Fe<sub>2</sub>MnPdPt<sub>2</sub> in P4mm, in the MnFe<sub>2</sub>PdNi<sub>2</sub> lattice by MACE-MPA-0 (machine-learned potential) -> shear modulus (Hill average) 131.7 GPa, Young's modulus (Hill average) 346.6 GPa, elastic constant C11 481.8 GPa, elastic constant C12 141.1 GPa, elastic constant C13 284.0 GPa, elastic constant C33 491.6 GPa
BaO<sub>8</sub>Pb<sub>5</sub>Zr in Immm by MACE-MPA-0 (machine-learned potential) -> shear modulus (Hill average) 35.48 GPa, Young's modulus (Hill average) 93.07 GPa, Poisson's ratio (Hill average) 0.311, longitudinal speed of sound in a polycrystal 4.025 km/s, transverse speed of sound in a polycrystal 2.106 km/s, elastic Debye temperature 261.6 K
C<sub>2</sub>SiZr in P-4m2 by PET-MAD-S 1.6 (machine-learned potential) -> shear modulus (Hill average) 59.11 GPa, Young's modulus (Hill average) 158.9 GPa, elastic constant C11 297.0 GPa, elastic constant C12 63.51 GPa, elastic constant C13 140.9 GPa, elastic constant C33 250.7 GPa
CdPbAs2 in I-42d by PET-MAD-S 1.6 (machine-learned potential) -> shear modulus (Hill average) 19.51 GPa, Young's modulus (Hill average) 51.76 GPa, elastic constant C11 65.09 GPa, elastic constant C12 42.01 GPa, elastic constant C13 41.74 GPa, elastic constant C33 66.15 GPa
AlAs<sub>2</sub>In<sub>4</sub>Sb<sub>3</sub> in Imm2 by SOGGA -> shear modulus (Hill average) 23.31 GPa, Young's modulus (Hill average) 60.65 GPa, Poisson's ratio (Hill average) 0.301, Vickers hardness (empirical estimate) 3.520 GPa, longitudinal speed of sound in a polycrystal 3.874 km/s, transverse speed of sound in a polycrystal 2.068 km/s
HfPdNi2Si4 in Pm by PET-OMat-S (machine-learned potential) -> shear modulus (Hill average) 55.87 GPa, Young's modulus (Hill average) 148.1 GPa, Poisson's ratio (Hill average) 0.325, longitudinal speed of sound in a polycrystal 5.313 km/s, transverse speed of sound in a polycrystal 2.704 km/s, elastic Debye temperature 374.5 K
BaCa<sub>3</sub>O<sub>4</sub> in Cmmm by GGA-PBEsol -> shear modulus (Hill average) 59.45 GPa, Young's modulus (Hill average) 149.1 GPa, Poisson's ratio (Hill average) 0.254, longitudinal speed of sound in a polycrystal 6.447 km/s, transverse speed of sound in a polycrystal 3.704 km/s
Co6Cu in C2/m by EAM (force field) -> shear modulus (Hill average) 61.23 GPa, Young's modulus (Hill average) 164.0 GPa, Poisson's ratio (Hill average) 0.339, longitudinal speed of sound in a polycrystal 5.346 km/s, transverse speed of sound in a polycrystal 2.638 km/s, elastic Debye temperature 393.6 K